First-principles data

vdW-DF2 gives Ca2NH [R-3m] a formation energy of -1.2 eV/atom.
PET-MAD-S 1.6 (machine-learned potential) predicts that RuAl6 [R-3] has a formation energy of -0.3 eV/atom.